Calculated properties

PBEsol ΔSCF on r2SCAN+rVV10 geometries gives a surface Zr atom (bonded to 6 O, and to F of the adsorbate; 0.9 Å below the adsorbate-free surface's top heavy atom; one of 3 alike) beside reacted SF4 (split into F3S (on O and Zr) and F (on Zr)) on clean m-ZrO2(-111) (adsorption density 0.75 nm⁻²) (remark: its lab check passed, but had no case like this; its calibration, in a metal, may not carry over; other products may be lower; less sure for a transition metal in a compound) a BE(Zr 3d5/2) relative to E_vac of the surface prior to adsorption (single-line experimental calibration) of 186.51 eV. HSE06 ΔSCF on r2SCAN+rVV10 geometries predicts that a Zr atom (in C9H24N3O3Zr; bonded to 3 N, and to 2 O of the surface) of the adsorbed product of the step O-Zr(NEtMe)3* + O3 → O-Zr(NEtMe)2(NMeCHMe-OOOH)* (earlier: Zr(NEtMe)4 binds at O-H and loses NEtMe as HNEtMe) on α-cristobalite SiO2(101) with 4.9 single silanols per nm² (coverage 0.61 per nm²) (remark: its lab check passed, but had no case like this; its calibration, in a metal, may not carry over; the product may have lower forms; less sure for a transition metal in a compound) has a BE(Zr 3d5/2) relative to E_vac of the surface prior to adsorption (single-line experimental calibration) of 186.02 eV. r2SCAN ΔSCF on r2SCAN+rVV10 geometries gives a Zr atom (in C8H25N4Zr; bonded to 4 N, and to O of the surface) of reacted Zr(NMe2)4 (turned into C8H25N4Zr (with H from the slab, on O)) on Si0.5Ge0.5(100) with all dimers as OH–Si–Ge–H, alternating in orientation along the row (adsorption density 0.82 nm⁻²) (remark: its lab check passed, but had no case like this; one random arrangement of the alloy; its calibration, in a metal, may not carry over; other products may be lower; less sure, as electrons probably drifted into a level that the hole pulls down; less sure for a transition metal in a compound) a BE(Zr 3d5/2) relative to E_vac of the surface prior to adsorption (single-line experimental calibration) of 184.92 eV. PBEsol ΔSCF on r2SCAN+rVV10 geometries gives a Zr atom (bonded to 4 Cl, and to 2 F of the surface) of intact adsorbed ZrCl4 on F-terminated Si(100)-(2×1) (one F per dimer atom) (adsorption density 0.85 nm⁻²) (remark: its lab check passed, but had no case like this; its calibration, in a metal, may not carry over; at best metastable, as a reacted form is lower; less sure, as electrons probably drifted into a level that the hole pulls down; less sure for a transition metal in a compound) a BE(Zr 3d5/2) relative to E_vac of the surface prior to adsorption (single-line experimental calibration) of 187.92 eV.